- ordered In0.5Al0.5S (I4/mcm), neutral Al self-interstitial (Al_i), calculated in a cell of 32 atoms: DFT-LDA DOS within ~0.4 eV of EF 0.124 states/eV per atom
- La3Pt4 (R-3), Co substituting for Pt (site 2 of 3), 1 in 16: DFT (PBEsol) DOS within ~0.4 eV of EF 0.482 states/eV per atom
- Pd5Sn, (110) thin film, ~9 Å slab cut parallel to {111} of the cubic parent structure, with Ni occupying the outermost Pd sites: r2SCAN meta-GGA magnetization M 0.34 Bohr magnetons per atom
- Mn2Pd3Au6 (C2/m): DFT (PBEsol) E_form -0.12 eV atom⁻¹